{"formula": "Si3H8(ads) → SiH3SiH2(ads) + SiH3(ads) on Si-terminated MoSi2(112) (tetragonal phase) precovered with 8.1×10¹⁴ Cl atoms/cm²", "case": "lateral cell area: 1.24 nm²", "xc": "harmonic transition-state theory on r2SCAN+rVV10//rev-vdW-DF2", "remark": "the same calculation in rev-vdW-DF2 missed its lab check on clean surfaces' barriers; the layer has a lower arrangement that the search missed; the surface itself rearranges; the layer rearranges into a higher form than its reference, and a lower one may exist; may include a further rebuilding of the surface; DFT didn't follow the whole path", "log10 of the reaction probability per collision from the gas (300 °C, if the layer doesn't block it)": -27.0}
{"formula": "antipolar orthorhombic Hf0.5Zr0.5O2 (space group Pbca) in which lanthanum substitutes for 3.12% of the cations and hydrogen for 1.56% of the anions", "case": "fully relaxed, single Zr16Hf15LaO63H SQS", "xc": "r2SCAN+rVV10", "mean Bader charge of La [e]": 2.12, "mean Bader charge of Hf [e]": 2.72, "mean Bader charge of Zr [e]": 2.69, "mean Bader charge of O [e]": -1.35, "mean Bader charge of H [e]": -0.63}
{"formula": "trigonal YOF", "case": "bromine dopant on a fluorine site (Br_F)", "xc": "DFT-r2SCAN", "remark": "this charge state isn't settled", "distance from the Br atom to its nearest neighbour, Y (charge -2) [Å]": 2.64, "displacement of the Br atom from the lattice site (charge -2) [Å]": 0.30}
{"formula": "gas-phase dissociative ionization e⁻ + WO2(NMe2) → WO2 + NMe2⁺ (rearranged) + 2 e⁻", "xc": "CCSD(T)//ωB97X-D3(BJ)", "remark": "not checked against measurements", "thermochemical threshold energy at 0 K [eV]": 10.03}
{"formula": "BiSbTe3", "sg": "P2/m", "case": "Cd on Bi's site, an ordered alloy", "xc": "HSE06 + a hydrogenic model with r2SCAN's band mass", "remark": "an unsure finite-size correction; spin-orbit coupling matters here, and is left out; this method missed its lab check", "transition level above valence band (0/-1) [eV]": 0.00, "transition level below conduction band (0/-1) [eV]": 0.63}
{"formula": "bare Cu(111)", "case": "O atom (bonded to C; one of 2 alike) of intact adsorbed RuCpEt(CO)2, coverage 1.14 per nm²", "xc": "RPBE ΔSCF on r2SCAN+rVV10 geometries", "remark": "its lab check passed, but had no case like this", "core-level O 1s binding energy (from the Fermi level, calibrated to one measured line) [eV]": 531.65}
{"formula": "α-GaN", "case": "sulfur–fluorine defect pair (S_N–F_N), minimum-energy configuration at every charge state", "xc": "DFT-HSE06", "remark": "the pair may not be bound; its two charges lie on unlike sites or axes; not checked against measurements", "transition level above valence band (+3/+1) [eV]": 1.85, "pressure coefficient of the transition level's height above the valence band (+3/+1) [meV/GPa]": -7, "pressure coefficient of the transition level's depth below the conduction band (+3/+1) [meV/GPa]": 45}
{"formula": "β-Si3N4(0001) with 6.0 NH2 and 6.0 NH per nm²", "case": "reaction N-AlMe(OiPr)* + N2H4 → N-Al(OiPr)(NHNH2)* + CH4 (co-reactant's ligand exchange; following N-H* + AlMe2(OiPr) → N-AlMe(OiPr)* + CH4; the grafted Al is bonded to one N and two NH2 of the surface), 1.50 nm² cell", "xc": "transition-state theory on HSE06-D3(BJ)//r2SCAN+rVV10 with a ωB97M-V cluster correction", "remark": "r2SCAN+rVV10 missed its lab check on barriers; a lower path may exist", "log10 of the rate constant of crossing the barrier in s⁻¹ (from the adsorbed state, 300 °C)": 1.2, "log10 of the rate constant of crossing the barrier in s⁻¹ (from the adsorbed state, 400 °C)": 3.0}
{"formula": "amorphous Ga-Zn-O with Ga:Zn = 2:1", "case": "O atom (bonded to 2 Ga and 2 Zn; to 1 Ga and 2 Zn without the defect; 3.99 Å from the defect) at interstitial H (charge +1; as a hydroxyl; nearest metals Ga at 2.5 Å, Zn at 2.6 Å, Ga at 3.2 Å, Zn at 3.3 Å and Ga at 3.3 Å)", "xc": "LAK on r2SCAN geometries", "remark": "such values missed their lab check; a learned potential made the glass; includes a lasting rearrangement of the glass", "quadrupole coupling C_Q of ¹⁷O [MHz]": 3.01}
{"formula": "4H-SiC(0001), with one H on each top Si atom", "case": "etch step (*C)3Si• + CH2F2(g) → (*C)3SiF + CH2F(g) (the dangling bond taking F from CH2F2), 0.98 nm² cell", "xc": "transition-state theory on HSE06-D3(BJ)//r2SCAN+rVV10", "remark": "this method missed its lab check on barriers; on the hexagonally stacked one of this polytype's two terraces; semilocal DFT tends to lower or remove radicals' barriers", "log10 of the rate of crossing the barrier in s⁻¹ (from the gas at 1 Torr, per free site, 25 °C)": -11.3, "log10 of the rate of crossing the barrier in s⁻¹ (from the gas at 1 Torr, per free site, 250 °C)": -5.1, "log10 of the rate of crossing the barrier in s⁻¹ (from the gas at 1 Torr, per free site, 600 °C)": -1.6, "log10 of the rate constant of crossing the barrier in s⁻¹ (from the adsorbed state, 25 °C)": -3.2}
{"formula": "wurtzite ZnO", "case": "sodium dopant on a zinc site (Na_Zn), charge -1, C3v symmetry, atom: the defect's Na, with 4 O as neighbours", "xc": "PBEsol at r2SCAN's lattice", "single-atom (Einstein) wavenumber (stiffest axis, with all other atoms held) [cm-1]": 277}
{"formula": "trimethylsilyldimethylamine adsorbed on unpassivated rhenium (0001)", "case": "coverage 0.95 × 10¹⁴ cm⁻², molecular state", "xc": "r2SCAN+rVV10", "shortest bond from adsorbate N to surface Re [Å]": 2.42, "largest change in Si-N bond length on adsorption [Å]": 0.084, "largest change in C-N bond length on adsorption [Å]": 0.031, "largest change in Si-C bond length on adsorption [Å]": -0.018}
{"formula": "NH3-assisted hydrolysis of the Si–Si bond in the silicon cluster model SiH(OH)2-SiH3 in aqueous solution", "case": "3 additional explicit water molecules, 1 M etchant, associative mechanism", "xc": "LC-ωPBE-D3(BJ)/SMD//B3LYP-D4", "remark": "this method missed its lab check; the change with temperature is unreliable", "log10 of the Eyring rate per bond in s⁻¹ (80 °C, 1 mol/L of etchant)": 1.8}
{"formula": "hydrogenated amorphous silicon, with 10% H (modelled as H12Si108)", "case": "reaction Si-H + CH3OH → Si-OCH3 + H2 of one molecule with one Si-H bond, at one 1.5 Å bond picked for a low transition state, with the attacked Si bonded to H at 1.50, Si at 2.32, Si at 2.36 and Si at 2.37 Å, and the leaving H to 1 Si", "xc": "r2SCAN on r2SCAN+rVV10 geometries", "remark": "the same calculation in r2SCAN+rVV10 missed its lab check on reaction energies; a learned potential made the glass; some cells of the glass have a lower form", "reaction energy (from the free gas and the empty glass, with the by-product removed to the gas, negative if favourable) [eV]": -0.44}
{"formula": "amorphous Al2SiO5", "case": "reaction Si-O + H2 → Si-H + H-O of one molecule with one Si-O bond, mean over 3 typical bonds", "xc": "r2SCAN+rVV10", "remark": "this method missed its lab check on reaction energies; a learned potential made the glass; the search is unsure in glasses with a metal; at some sites the attacked bond doesn't fully break", "reaction energy (from the free gas and the empty glass, negative if favourable) [eV]": 1.53}
{"formula": "FeF3 (bulk)", "sg": "R-3c", "case": "etch reaction FeF3(s) + Hhfac(g) → FeF2(hfac)(g) + HF(g)", "xc": "rev-vdW-DF2//r2SCAN+rVV10", "remark": "only r2SCAN+rVV10 has a lab check's verdict", "overall reaction energy per atom removed [eV]": 1.54}
{"formula": "amorphous Si2N2O with NH2, OH and NH surface densities of 1.7, 3.4 and 3.4 nm⁻², respectively", "case": "etch step (*NH)2(*O)Si(OH) + HF(g) + NH3(g) → (*NH)2SiF(OH) + *OH + NH3(g) (HF breaking the Si-O back bond, with NH3 as the proton's relay), Si site, starting coordination 2 O (1.62, 1.66 Å) + 2 N (1.70, 1.73 Å), rupture of the 1.66 Å bond, lateral cell area 1.18 nm²", "xc": "r2SCAN+rVV10", "remark": "one patch of a glass that a learned potential made; one site of one small amorphous model; the surface is metastable, as it has a lower form", "zero-point correction to the transition-state energy (relative to the separated reactants) [eV]": 0.27}
{"formula": "amorphous HfO2 film on a monolayer of WS2", "case": "Hf atom (bonded to 6 O at 2.05 to 2.23 Å; 2.4 Å from the defect's centre; 5.6 Å into the amorphous HfO2 from the interface) at an O vacancy (charge +2; 6.2 Å into the amorphous HfO2 from the interface) in a stack", "xc": "HSE06 on HSE06+D3(BJ) geometries", "remark": "one small model of the interface; includes a wider rearrangement of the stack", "intrinsic-atomic-orbital (IAO) charge of Hf (ground state) [e]": 1.60}
{"formula": "H* on F-precovered (10.3 nm⁻²) Ru/Si-terminated CsCl-type RuSi(110)", "case": "lateral cell area: 0.97 nm²", "xc": "rev-vdW-DF2", "remark": "the surface itself rearranges; the layer rearranges into a lower form than its reference; an adsorbed state may be short-lived; the layer has a lower arrangement that the search missed; the search may have missed a lower arrangement of the layer; may include a further rebuilding of the surface; the layer is metastable", "shortest bond from adsorbate H to surface Ru [Å]": 1.68, "shortest bond from adsorbate H to surface Si [Å]": 1.80}
{"formula": "amorphous oxide with a metal composition of In:Ga:Zn = 1:3:2", "case": "In atom (bonded to 5 O at 2.04 to 2.24 Å), undefected host, quenched structure no. 8", "xc": "DFT-r2SCAN", "remark": "such values missed their lab check, which had only other elements; a learned potential made the glass", "quadrupole coupling C_Q of ¹¹⁵In [MHz]": 256, "field-gradient asymmetry η": 0.79}
{"formula": "Si dangling-bond defect of the Si_2O≡Si type near the interface of Al2O3 on Si(001)", "case": "0.6 Å into the Si from interface 2, the lower (001) face of Si against Al2O3, total charge 0, reaction: Si• + HF → Si-F + H", "xc": "HISS", "remark": "one path at one site in one model; the released atom ends up bonded, not free; an end point may not be fully relaxed; more than one step, with one saddle converged; the path dips below its start; not checked against measurements", "forward barrier [eV]": 1.26}
{"formula": "rutile GeO2", "sg": "P42/mnm, tetragonal", "case": "cadmium dopant on a germanium site (Cd_Ge), net spin moment: 2 μB for charge 0, 1 μB for charge -1", "xc": "DFT-r2SCAN", "remark": "from an extrapolated curve; such barriers missed their lab check, and real ones can be far lower", "classical capture barrier from the configuration-coordinate curves (electron capture at charge 0) [eV]": 1.15, "Marcus capture barrier (electron capture at charge 0) [eV]": 1.37, "classical capture barrier from the configuration-coordinate curves (hole capture at charge -1) [eV]": 0.06, "Marcus capture barrier (hole capture at charge -1) [eV]": 0.07}
{"formula": "hydroxylated α-Al2O3(0001) with a bridging OH density of 15.3 nm⁻²", "case": "those unreacted O-H bonds that were held in place (19 per cell) around the step O-MoCl4* + H2O → O-MoCl3(OH)* + HCl (earlier: MoCl5 binds at O-H and loses Cl as HCl), A_cell = 1.4 nm²", "xc": "finite-field PBEsol", "remark": "not checked against measurements; each bond is taken as a local mode", "summed infrared intensity of their stretches (before the step, field normal to the surface) [km/mol]": 313}
{"formula": "unsaturated bond on a Si atom bonded to three C atoms, close to the interface of SiO2 on the polar faces of 4H-SiC, model 3", "case": "0.6 Å into the 4H-SiC from interface 1, the Si face, (0001), of 4H-SiC against SiO2, total charge 0, reaction: Si• + H2O → Si-OH + H", "xc": "r2SCAN+rVV10", "remark": "one path at one site in one model; the released atom ends up bonded, not free; not checked against measurements", "reaction energy (final less initial state) [eV]": -2.38}